First-principles data

crystal & space group & functional & V/N [Å³/atom] \\
\hline
Nb$_2$W$_3$ & Fmmm, No. 69 & r2SCAN & 17 \\